Simulation summary

hydroxylated m-HfO₂(1̄11) (2.3 terminal OH nm⁻², 2.3 bridging OH nm⁻²), reaction O-H* + O-SiH2(NEt2)* → (O)2SiH2* + HNEt2 (later ligand exchange; following O-H* + SiH2(NEt2)2 → O-SiH2(NEt2)* + HNEt2; the grafted Si is bonded to one O of the surface), 1.31 nm² surface cell by HSE06-D3(BJ)//r²SCAN+rVV10 (remark: other bonds change too) → calculated E_LUMO − E_HOMO of the thin slab in the TS configuration (surface states counted) 5.26 eV, calculated band gap of the thin slab after the reaction step (surface states included, any gas-phase product removed) 5.70 eV, top of the slab's occupied states referenced to vacuum after the step once any gaseous product has left -7.56 eV, post-reaction slab LUMO (vs. vacuum, any volatile product removed) -1.87 eV
Ru [Fm-3m], in shear on (001) along [110], other stresses relaxed by r²SCAN (remark: not checked against measurements; approximate; only a few wavevectors were tested) → Cauchy stress at the first lattice instability (soft-phonon type) 14.7 GPa, engineering shear strain at which the crystal first becomes unstable 5.8 %
AlSb (110) surface, otherwise clean, reaction Cl* + H* → HCl(g) (recombinative desorption) at two top atoms that face each other across a trough (Al-Cl and Sb-H), surface cell area 1.61 nm² by r²SCAN+rVV10 (remark: not checked against measurements) → energy change of reaction, final state = separated products 1.37 eV
interstitial O in amorphous In-Ga-O with an In/Ga atomic ratio of 1/5, site where the 0 charge state forms a peroxide anion, each O coordinated to two Ga, at 1.97 and 2.01 Å for one O and 1.92 and 2.02 Å for the other by r²SCAN (remark: a learned potential made the glass; not checked against measurements, and a related check on crystals missed; one site in one model; includes a lasting rearrangement of the glass) → ε(-2/0) − Ev 0.67 eV
Nb_Ru substitutional defect in amorphous Ru₈₀P₂₀, mean value over the sites sampled by r²SCAN (remark: not checked against measurements; a learned potential made the glass; sites were chosen for an easy hop of the host's atom) → binding energy to a neighboring Ru vacancy (positive = attractive) 0.23 eV, migration barrier into a neighboring Ru vacancy 0.48 eV
m-Hf₀.₅Zr₀.₅O₂ (1̄11) slab in vacuum (P21/c, 6 cation layers), Hf and Zr in alternate planes, 2×1 cell, bare, doped with 1 Si for Hf per 88 Å² cell, dopants in the second cation layer by one-shot HSE06 on r²SCAN+rVV10 orbitals and geometries (remark: not checked against measurements) → Si dopant formation energy with α-cristobalite as the source and m-HfO₂ as the sink 2.314 eV per Si
SiH₂Cl adsorbate on a C54-type TiSi₂(111) slab with Si termination and 10.3 preadsorbed CH₃ per nm², 1.36 nm² surface supercell by rev-vdW-DF2 (remark: the surface itself rearranges; the layer has a lower arrangement that the search missed; may include a further rebuilding of the surface) → Bader charge on the adsorbate (net) -0.45 e, ΔΦ_ads 0.33 eV, highest harmonic wavenumber of the adsorbate 2187 cm^-1
(V_O + H) near the interface of polar-oriented GaN with overlying SiO₂, depth 5.8 Å in a-SiO₂ from interface 1 with the Ga face (0001) of GaN by HISS (remark: one site in one model; includes a wider rearrangement of the stack; not checked against measurements) → H binding energy at fixed charge state q = +1 (free-atom reference, positive = bound) 4.33 eV
clean (0001) face of Al₂O₃ in the alpha phase, surface Al atom (bonded to 3 O, and to N of the adsorbate; 0.6 Å above the adsorbate-free surface's top heavy atom) beside the adsorbed product of the step NH3 → NH2* + H* (NH3 dissociates at a bond to H), coverage = 0.73/nm2 by r²SCAN ΔSCF on r²SCAN+rVV10 geometries (remark: the product may have lower forms) → Al 2p3/2 BE shift from the substrate signal -0.61 eV, initial-state component of the Al 2p3/2 binding energy shift with respect to the substrate line -1.11 eV, final-state term of ΔEB(Al 2p3/2) relative to the substrate peak 0.50 eV
SiH(CH₃)₂-OSiH₃ (a model compound for silanized oxides or low-k films) undergoing Si–O cleavage by HF₂⁻ in aqueous medium, 3 additional explicit water molecules, 1 M etchant, associative mechanism by r²SCAN-D4/SMD//B3LYP-D4 (remark: this method missed its lab check) → free energy of the pre-reaction complex with respect to the isolated reactants at 25 °C 28.9 kJ mol⁻¹, relative Gibbs energy of TS1 (Si-F formation, 25 °C, separated reactants taken as zero) 81.3 kJ mol⁻¹, Gibbs free energy of the intermediate (adduct) relative to the separated reactants at 25 °C 48.1 kJ mol⁻¹, ΔG‡ of the second TS (Si–O scission with H transfer, 25 °C) measured from the separated reactants 63.3 kJ mol⁻¹, product-complex free energy at 25 °C, referenced to the free reactants 26.7 kJ mol⁻¹
the reaction CH3CH2OH* → CH2CH2OH* + H* on Mo(110) precovered with 5.3 I per nm², 1.12 nm² cell by rev-vdW-DF2 (remark: this method missed its lab check on clean surfaces' barriers; the barrier may be too high, as the path starts above the reactants' lowest state) → reverse barrier height, Eb,rev, from products at infinite separation on the surface 1.02 eV, TS energy vs. gas-phase reactant 0.37 eV, change in transition-state energy from the clean surface, with both energies relative to the gas 0.66 eV
amorphous phase of In-Ga-Zn-O with 3:2:1 cation stoichiometry, O atom (bonded to 2 In, 1 Ga and 1 Zn; 3.33 Å from the defect) at interstitial H (charge -1; as H on metal; nearest metals In at 1.8 Å, Ga at 2.5 Å, Zn at 2.7 Å, In at 3.0 Å and Ga at 3.1 Å) by r²SCAN (remark: not checked against measurements; a learned potential made the glass; usually not the lowest form at this charge; without the cell's charged background, about 0.2 eV higher per unit of positive charge; with the core hole its sign may differ) → initial-state O 1s core-level binding energy shift relative to the O average in the defect-free film 0.13 eV, initial-state oxygen 1s core-electron binding energy minus that of the same atom without the defect 0.04 eV
freestanding (001)-oriented ZrO₂ thin film 6 cation layers thick, cut from the ferroelectric orthorhombic Pca2_1 phase, polar c axis, 1×2 cell, 2 OH⁻ on the P+ face and 2 H⁺ on the P− face, 2 Y_Zr + 1 V_O per 53 Å² cell, Y in the outermost cation layer of the P+ face by r²SCAN on r²SCAN+rVV10 geometries (remark: the same calculation in r2SCAN+rVV10 missed its lab check; includes a lasting rearrangement of the host; the doped film is only metastable with the dopants in the middle; includes a rearrangement of a face with the dopants in the middle) → yttrium segregation energy with respect to the slab center (negative values favor segregation) -0.142 eV per Y
product complex of the gas-phase protolysis Rh(hfac)(CO)2 + CH3CH(CH3)OH → Rh(CH3CH(CH3)O)(CO)2 + Hhfac, singlet; Hhfac: hexafluoroacetylacetone (enol), hfac: hexafluoroacetylacetonate by ωB97X-D3(BJ) → S_rel (298 K, 1 bar, separated reactants as zero) -169.1 J/(mol K), bond length d_Rh–C of the additional bond between the two reacting species 2.31 Å, Mayer bond order (MBO) of the additional Rh–C bond linking the reactants 0.20, bond length d_Rh–H of the additional bond between the two reacting species 1.80 Å, Mayer bond order (MBO) of the additional Rh–H bond linking the reactants 0.28, bond length d_O–H of the additional bond between the two reacting species 1.69 Å
reaction Al(Me-amd)I* → Al(Me-amd)* + I* on Al/Cu-terminated η2-CuAl(001) (axes b < c < a), Me-amd: N,N'-dimethylacetamidinate by rev-vdW-DF2 (remark: this method puts whole depositions too far uphill) → ΔE of reaction with adsorbates at infinite separation 0.59 eV
the aqueous cleavage of the Ti-O bond of Ti(OH)3-OTi(OH)3 (a cluster model of TiO2) by HF2⁻, 6 further explicit waters, etchant at 1 mol/L, a path on which the metal first binds the new group by LC-ωPBE-D3(BJ)/SMD//B3LYP-D4 (remark: this method missed its lab check; the change with temperature is unreliable; a lower path may exist; the metal has fewer neighbors than in many solids, so may react far more easily than its film; the metal may hold too few waters; ωB97M-V's barriers on metals are below measured ones; forms with a further bridge, which can be much lower, were left out) → log10 of the Eyring rate constant per bond (s⁻¹) at 80 °C and 1 M etchant 8.4
one Se atom on suspended monolayer hexagonal BN with a tetravacancy of one N and its three bonded neighbours, landing-site geometry by r²SCAN+rVV10 (remark: bonds of the sheet break open) → magnitude of the strongest oppositely oriented atomic moment, PAW-sphere integration 0.54 μ_B, largest on-site moment in the PAW sphere, magnitude 0.55 μ_B
Zn diffusion along the coincidence interface of Cu(111) with bcc Ta(110), near-coincidence match 14:10, rotated through 10.2°, Ta layer strained in plane by 3.1% and -2.7% by RPBE (remark: the same calculation in r2SCAN missed its lab check; an idealized interface) → segregation energy relative to the most stable site in bulk Cu (negative = favourable) -0.05 eV
the reactant complex of the gas-phase ligand exchange MoH(O)2Cl + AlH3 → MoH2(O)2 + AlH2Cl, singlet by PW6B95-D3(BJ)//ωB97X-D3(BJ) (remark: not checked against measurements) → enthalpy change from the free reactants at 298 K -102.7 kJ mol⁻¹
TaAs (tantalum arsenide) [I4₁md], free-standing [100] nanowire (d = 1.86 nm), 54 atoms/cell, cell formula Ta₂₇As₂₇ by RPBE on rescaled r²SCAN geometries (remark: partly reconstructed from the ideal cut) → density of states at the Fermi level 0.479 states/(eV atom)
clean bixbyite In₂O₃(111) surface, etch step *OH + *OH → *O + H2O(g) (H2O forming from OH and a neighbouring OH; once the site has reacted with 2 HF), 1.78 nm² supercell by HSE06-D3(BJ)//r²SCAN+rVV10 (remark: not checked against measurements; the initial surface may have a lower form) → reaction energy E_rxn with the separated products as the final state 2.67 eV
Si (silicon), Pt_Si-In_Si complex, charge 0, spin 1/2, about Cs symmetry, nucleus: Pt with 3 Si at 2.32 to 2.34 Å and 1 In at 2.63 Å, part of the defect, 2.34 Å from the atom with the most spin by PBEsol on HSE06 geometries → spin-up minus spin-down electron count in the atom's Voronoi cell 0.148 electrons
amorphous gallium zinc oxide with an atomic Ga:Zn ratio of 1:1, O atom (neighbours Ga at 1.84 Å (which has 4 O), Ga at 1.86 Å (4 O), Zn at 1.95 Å (4 O)), defect-free melt-quenched model 8, after rearrangement to a lower-energy configuration, 1 eV broadening, energies calibrated against the measured peak of ZnO by LAK with a full core hole on r²SCAN geometries (remark: such values missed their lab check; a learned potential made the glass) → onset energy of the oxygen K-edge NEXAFS spectrum at the 0.25 Mb level 532.67 eV, centroid energy of the O K-edge absorption spectrum between 528 and 548 eV 538.63 eV, O K-edge NEXAFS peak position (1st of 3) 535.3 eV, O K-edge absorption peak energy (2nd of 3 peaks) 537.7 eV, E_peak (O K-edge absorption, peak 3 of 3) 546.7 eV
O vacancy near the interface of orthorhombic HfO₂(100) on amorphous SiO₂, 3.0 Å deep on the o-HfO₂ side of interface 1, site bound to 4 Hf by HISS (remark: one site in one model; the same calculation in HSE06 missed its lab check) → position of the +2/+1 level above the valence-band top of orthorhombic HfO₂ 4.75 eV, position of the +1/0 level above the valence-band top of orthorhombic HfO₂ 4.87 eV, position of the 0/-2 level above the valence-band top of orthorhombic HfO₂ 6.18 eV
rock-salt GaN co-doped with 12.5 at.% Li and 25 at.% Ti (cation basis), fully relaxed Ga₃₀Ti₁₂Li₆N₄₈ supercell, one special quasi-random structure by r²SCAN+rVV10 → volume/cation 18.87 Å^3
V_O near the a-HfO₂/1L-WS₂ interface, within amorphous HfO₂ at 6.1 Å from interface 2, bonded neighbors of site: 3 Hf, EF − EV(monolayer WS₂) = 0, vs. molecular O₂ by HISS (remark: one site in one model; not checked against measurements) → defect formation energy in charge state +1 3.71 eV, defect formation energy in charge state 0 6.58 eV
diamond (carbon), point defect Tc_C, total spin moment of 2 μB in the +1 charge state and 1 μB in the 0 charge state by DD-r²SCAN (remark: such values missed their lab check) → reorganization energy in charge state +1, from the optimized geometry of charge state 0 0.04 eV, Huang–Rhys factor in charge state +1, starting from the geometry of charge state 0 0.41, effective vibrational quantum ħΩ at charge +1 along the generalized coordinate Q between charge states +1 and 0 97 meV, reorganization energy in charge state 0, from the optimized geometry of charge state +1 0.04 eV, Huang–Rhys factor in charge state 0, starting from the geometry of charge state +1 0.41, effective vibrational quantum ħΩ at charge 0 along the generalized coordinate Q between charge states +1 and 0 98 meV
amorphous phase of In-Ga-Zn-O with 1:1:4 cation stoichiometry, Zn atom (bonded to 4 O; 2.29 Å from the defect) at an O vacancy (charge +2; the missing O was bonded to 1 Ga and 3 Zn; nearest metals Ga at 1.8 Å, Zn at 2.0 Å, Zn at 2.3 Å, Zn at 2.5 Å and Ga at 2.9 Å) by r²SCAN (remark: such values missed their lab check; a learned potential made the glass) → ⁶⁷Zn quadrupolar coupling constant C_Q 28.9 MHz, quadrupolar asymmetry parameter ηQ 0.42
gaseous ZrCl3Br, name: bromotrichlorozirconium by binary-encounter-Bethe (BEB) theory on G0W0 levels//ωB97X-D3(BJ) (remark: not checked against measurements) → total electron-impact ionization cross section Q_ion(100 eV) 17.3 Å², total electron-impact ionization cross section Q_ion(200 eV) 13.3 Å², total electron-impact ionization cross section Q_ion(500 eV) 7.58 Å², total electron-impact ionization cross section Q_ion(1000 eV) 4.54 Å²
gas-phase adduct of Mo(OH)₃F₃ with H₂O preceding protonolysis to Mo(OH)₄F₂ and HF, singlet state by r²SCAN-D4//ωB97X-D3(BJ) (remark: not checked against measurements) → enthalpy change from the free reactants at 298 K -49.0 kJ mol⁻¹
GaAs (gallium arsenide), point defect Ir_Ga, total spin moment of 1 μB in the +1 charge state and 2 μB in the 0 charge state by r²SCAN (remark: the spin is unsure; this method missed its lab check) → ε(0/+1) − Ev 0.43 eV, Ec − ε(0/+1) 0.53 eV
amorphous indium gallium oxide with an atomic In:Ga ratio of 1:2, Ga atom (bonded to 4 O; 3.14 Å from the defect) at an O vacancy (charge 0; the missing O was bonded to 1 In and 2 Ga; nearest metals In at 1.7 Å, Ga at 1.8 Å, Ga at 2.8 Å, Ga at 3.1 Å and In at 3.3 Å) by r²SCAN (remark: such values missed their lab check; a learned potential made the glass; includes a lasting rearrangement of the glass) → C_Q (e²qQ/h) of ⁷¹Ga 13.3 MHz, quadrupolar asymmetry parameter ηQ 0.54